Q: What does r2SCAN give for W_Ni in Ni₂Si (dinickel silicide) (Pnma, no. 62) (Ni 4c site with nearest-neighbor Si at 2.29 Å) (remark: not checked against measurements)?
A: The ΔEf relative to the most stable W site (Ni-rich limit set by E_f = 0 for a native defect) is 0.86 eV, the ΔEf relative to the most stable W site (Si-rich limit set by E_f = 0 for a native defect) is 0.56 eV and the relative formation energy of W (most stable site = 0) at chemical potentials midway between the two limits is 0.56 eV.

Q: What does r2SCAN give for W_Si in RhSi (rhodium silicide) (Pnma, no. 62) (remark: not checked against measurements)?
A: The ΔEf relative to the most stable W site (Rh-rich limit set by E_f = 0 for a native defect) is 0.00 eV, the ΔEf relative to the most stable W site (Si-rich limit set by E_f = 0 for a native defect) is 3.82 eV and the relative formation energy of W (most stable site = 0) at chemical potentials midway between the two limits is 0.72 eV.